r2SCAN+rVV10 predicts that polar orthorhombic (Pca21) HfO2 with Sc on 6.25% of the cation sites and compensating vacancies on 1.56% of the O sites (clamped to the polar phase's (001) plane at +1% biaxial strain, in its own lowest orientation, one quasi-random Hf30Sc2O63 cell) has a Q_Bader(Sc), mean of 2.12 e, a Q_Bader(Hf), mean of 2.73 e and a Q_Bader(O), mean of -1.37 e. r2SCAN+rVV10 gives cation–anion codoped Pca2₁ Hf0.5Zr0.5O2 (Sc on 3.12% of cation sites, F on 1.56% of anion sites) (zero external stress, random alloy modelled by one Zr16Hf15ScO63F SQS) a Q_Bader(Sc), mean of 2.14 e, a Q_Bader(Hf), mean of 2.73 e, a Q_Bader(Zr), mean of 2.69 e, a Q_Bader(O), mean of -1.35 e and a Q_Bader(F), mean of -0.82 e.